Simulation summary

Experimentally, SnS2 (P-3m1) has a band gap of 2.1 eV (n-type). Within r²SCAN, substitutional Si on the Sn site in SnS$_{2}$ (I4$_{1}$/amd) (on 1 of 8 sublattice sites) is found to have a calculated widest gap near the Fermi level of 1.322 eV and a calculated gap between filled and empty levels of 1.322 eV.